Computed values

Q: What does r2SCAN+rVV10 give for Hf(OiPr)4 adsorbed on α-cristobalite SiO2(101) with 2.4 OSiMe3 and 2.4 OH per nm² (adsorbed as the whole molecule, 0.61 per square nanometre) (remark: one of several forms of this termination)?
A: The deformation energy of the surface is 0.10 eV, the deformation energy of the adsorbate is 0.04 eV, the interaction energy of the deformed adsorbate and surface is -1.01 eV and the nonlocal dispersion term of the adsorption energy is -0.80 eV.

Task: estimate the r2SCAN+rVV10 result for ZnMe2 adsorbed on Si(100)-(2×1), with one Cl on each dimer atom (adsorbed as the whole molecule, 0.85 per square nanometre) (remark: at best metastable, as a reacted form is lower in r2SCAN+rVV10).
Answer: deformation energy of the surface 0.00 eV, deformation energy of the adsorbate 0.00 eV, interaction energy of the deformed adsorbate and surface -0.30 eV and nonlocal dispersion term of the adsorption energy -0.19 eV

Task: estimate the r2SCAN+rVV10 result for WF6 on 2×1-reconstructed Si0.5Ge0.5(100) with both atoms of each dimer capped by one H (adsorbed as the whole molecule, 0.82 per square nanometre) (remark: the gap nearly closes, so it's sensitive to the cell and method; one random arrangement of the alloy).
Answer: deformation energy of the surface 0.00 eV, deformation energy of the adsorbate 0.00 eV, interaction energy of the deformed adsorbate and surface -0.35 eV and nonlocal dispersion term of the adsorption energy -0.24 eV

Task: estimate the r2SCAN+rVV10 result for PCl3 on the TiN(111) surface passivated by a complete layer of NH where the next N layer would be (adsorbed as the whole molecule, 1.08 per square nanometre) (remark: an idealized termination).
Answer: deformation energy of the surface 0.00 eV, deformation energy of the adsorbate 0.00 eV, interaction energy of the deformed adsorbate and surface -0.42 eV, nonlocal dispersion term of the adsorption energy -0.32 eV, zero-point energy change on adsorption 0.00 eV and highest harmonic wavenumber of the adsorbate 449 cm-1

Task: estimate the r2SCAN+rVV10 result for TiBr4 on clean α-Al2O3(0001) (adsorbed as the whole molecule, 0.73 per square nanometre) (remark: partly dissociated, with a bond stretched by over 18%).
Answer: deformation energy of the surface 3.25 eV, deformation energy of the adsorbate 5.02 eV, interaction energy of the deformed adsorbate and surface -11.56 eV, nonlocal dispersion term of the adsorption energy -0.67 eV, zero-point energy change on adsorption 0.03 eV and highest harmonic wavenumber of the adsorbate 345 cm-1

Q: What does r2SCAN+rVV10 give for atomic H adsorbed on amorphous Si3N4 with 4.3 F and 4.3 NH per nm² (surface concentration 0.86E14 cm-2) (remark: one small patch, and a learned potential made the glass; the surface is metastable, as it has a lower form)?
A: The deformation energy of the surface is 2.14 eV, the interaction energy of the deformed adsorbate and surface is -2.90 eV, the nonlocal dispersion term of the adsorption energy is -0.04 eV, the zero-point energy change on adsorption is 0.34 eV and the highest harmonic wavenumber of the adsorbate is 3311 cm-1.

Task: estimate the r2SCAN+rVV10 result for GaMe3 adsorbed on fluorinated anatase TiO2(101), with 5.2 terminal F and 5.2 bridging F per nm² (adsorbed as the whole molecule, 0.86 per square nanometre) (remark: the gap nearly closes, so it's sensitive to the cell and method).
Answer: deformation energy of the surface 0.08 eV, deformation energy of the adsorbate 0.06 eV, interaction energy of the deformed adsorbate and surface -0.64 eV and nonlocal dispersion term of the adsorption energy -0.28 eV

Q: What does r2SCAN+rVV10 give for RuCpEt(CO)2 adsorbed on bare W(110) (adsorbed as the whole molecule, 0.88 per square nanometre)?
A: The deformation energy of the surface is 0.79 eV, the deformation energy of the adsorbate is 4.99 eV, the interaction energy of the deformed adsorbate and surface is -10.29 eV and the nonlocal dispersion term of the adsorption energy is -1.14 eV.

Task: estimate the r2SCAN+rVV10 result for MeNH2 adsorbed on bare Ru(0001) (adsorbed as the whole molecule, 0.99 per square nanometre).
Answer: deformation energy of the surface 0.05 eV, deformation energy of the adsorbate 0.02 eV, interaction energy of the deformed adsorbate and surface -1.59 eV and nonlocal dispersion term of the adsorption energy -0.30 eV

Q: What does r2SCAN+rVV10 give for adsorbed SF6 on the hydroxylated (-111) surface of monoclinic ZrO2, with 4.5 bridging OH groups per nm² (adsorbed as the whole molecule, 0.75 per square nanometre)?
A: The deformation energy of the surface is 0.01 eV, the deformation energy of the adsorbate is 0.01 eV, the interaction energy of the deformed adsorbate and surface is -0.44 eV and the nonlocal dispersion term of the adsorption energy is -0.28 eV.

Q: What does r2SCAN+rVV10 give for SiH3(NMe2) adsorbed on bare θ-TaN(0001), ending in Ta (adsorbed as the whole molecule, 1.12 per square nanometre) (remark: the surface is metastable, as it has a lower form; at best metastable, as a reacted form is lower in r2SCAN+rVV10)?
A: The deformation energy of the surface is 0.16 eV, the deformation energy of the adsorbate is 2.13 eV, the interaction energy of the deformed adsorbate and surface is -6.25 eV and the nonlocal dispersion term of the adsorption energy is -0.56 eV.

Task: estimate the r2SCAN+rVV10 result for O2 adsorbed on GaN(0001), with OH on three in four of the top Ga atoms and H2O on the rest (coverage 0.95 per nm², intact) (remark: the slab has an unscreened polarization field; the surface is metastable, as it has a lower form).
Answer: deformation energy of the surface 0.00 eV, deformation energy of the adsorbate 0.00 eV, interaction energy of the deformed adsorbate and surface -0.13 eV, nonlocal dispersion term of the adsorption energy -0.08 eV, zero-point energy change on adsorption 0.02 eV and highest harmonic wavenumber of the adsorbate 1625 cm-1

Task: estimate the r2SCAN+rVV10 result for adsorbed Mo(CO)6 on amorphous HfO2 at an OH coverage of 6.7 groups per nm² (adsorbed as the whole molecule, 0.84 per square nanometre) (remark: one small patch, and a learned potential made the glass).
Answer: deformation energy of the surface 0.02 eV, deformation energy of the adsorbate 0.02 eV, interaction energy of the deformed adsorbate and surface -0.78 eV and nonlocal dispersion term of the adsorption energy -0.52 eV

Q: What does r2SCAN+rVV10 give for a substrate-free MoS2 monolayer with sulfur vacancies on 1/16 of its top-face S sites and adsorbed SF6 (adsorbed as the whole molecule, 0.72 per square nanometre)?
A: The deformation energy of the surface is 0.00 eV, the deformation energy of the adsorbate is 0.00 eV, the interaction energy of the deformed adsorbate and surface is -0.29 eV and the nonlocal dispersion term of the adsorption energy is -0.24 eV.

Q: What does r2SCAN+rVV10 give for Mo(CO)6 adsorbed on bare Cu(111) (coverage 1.14 per nm², intact) (remark: at best metastable, as a reacted form is lower in r2SCAN+rVV10)?
A: The deformation energy of the surface is 0.00 eV, the deformation energy of the adsorbate is 0.01 eV, the interaction energy of the deformed adsorbate and surface is -0.45 eV and the nonlocal dispersion term of the adsorption energy is -0.41 eV.

Task: estimate the r2SCAN+rVV10 result for SiMe4 adsorbed on bare Ir(111) (adsorbed as the whole molecule, 0.98 per square nanometre).
Answer: deformation energy of the surface 0.00 eV, deformation energy of the adsorbate 0.02 eV, interaction energy of the deformed adsorbate and surface -0.59 eV and nonlocal dispersion term of the adsorption energy -0.44 eV

Q: What does r2SCAN+rVV10 give for BCl3 on fluorinated cubic bixbyite In2O3(111) with F_br at 3.4 nm⁻² (adsorbed as the whole molecule, 0.56 per square nanometre)?
A: The deformation energy of the surface is 0.90 eV, the deformation energy of the adsorbate is 2.00 eV, the interaction energy of the deformed adsorbate and surface is -5.17 eV, the nonlocal dispersion term of the adsorption energy is -0.41 eV, the zero-point energy change on adsorption is 0.03 eV and the highest harmonic wavenumber of the adsorbate is 1013 cm-1.